Calculations on rhombohedral KB4O6F (R3) with r²SCAN yield a density of 1.64 g/cm³, an energy above competing phases of 22 meV/atom and a cohesive energy of 6.27 eV/atom.